At the r²SCAN level, Tl2Hg6Te7 (P42nm) shows a formation energy per atom of -0.20 eV atom⁻¹. At the a learned potential, Reuss's bound at 300 K, on a structure that the potential relaxed and DFT didn't level, tetragonal chromium iridium oxide (Cr₃Ir₄O₁₄) (P4₂/mnm) shows a MLIP-predicted bulk modulus (Reuss average) at 300 K of 250.7 GPa. At the r²SCAN level, cubic rubidium beryllium vanadium oxide (RbBeVO₄) (F-43m) shows an atomic volume of 16.0 Å^3/atom. According to PBE, hexagonal neodymium platinum boride (NdPt₂B) (P6₂22) has a bulk modulus B of 145 GPa. At the r²SCAN level, hexagonal copper chromium oxide (CuCrO₄) (P6₄22) shows a highest magnetic moment on any atom of 0.62 μ_B, a magnetization of 0.00 T and an E(lowest non-FM order) − E(FM) of -32 meV per magnetic atom. According to PBE, alpha-LiAlSi₂O₆ has a magnetic moment per atom of 0.00 μB/atom. At the HSE06 level, Ba2MgF6 (I4/mmm) shows a magnetic moment per atom of 0.00 μB/atom. At the r²SCAN+rVV10 level, rhombohedral BiBO₃ (R32) shows a calculated E_gap of 2.92 eV.